crystal & space group & system & functional & remark & result \\
\hline
tin diselenide & - & two-dimensional (2D) nanosheet & HSE06@PBE & - & ionization potential 6.5 eV \\
Hf2TiCN2 & Pm, monoclinic & - & PET-MAD-S 1.6 (machine-learned potential) & - & bulk modulus 230 GPa \\
LuYAl2O6 & P4/mmm, tetragonal & using the LaYAl2O6 cell parameters & PBE & - & mean distance to the nearest neighbour 2.035 Å; mean distance from the Lu site to its 12 nearest neighbours 2.656 Å \\
BiSbTe3 & R3m, rhombohedral & pressure: 4 GPa & r2SCAN & doubtful: the k-mesh, or the interpolation on it, may be too coarse & density of states within about 0.2 eV of the Fermi level 0.369 states/eV per atom \\